Calculated properties

La3SbSe2 [P-3m1, #164]
functional: r²SCAN+rVV10
N(EF) including spin-orbit coupling: 0.45 per eV per atom

Sn3Sb [Imm2, #44]
functional: r²SCAN+rVV10
N(EF) including spin-orbit coupling: 0.42 per eV per atom

Sr4Ag2Au5 [P2/m, #10]
functional: DFT-r2SCAN
N(EF) including spin-orbit coupling: 0.33 per eV per atom

Zr2FeIr3 [R-3m, #166]
functional: DFT-r2SCAN
N(EF) including spin-orbit coupling: 0.74 per eV per atom
cohesive energy including spin-orbit coupling: 6.57 eV per atom